DFT results

Within HSE06, orthorhombic SrLu2O4 (strontium lutetium oxide) in Cmcm is found to have an a of 3.304 Å, a b of 10.94 Å and a c-axis lattice parameter of 10.99 Å.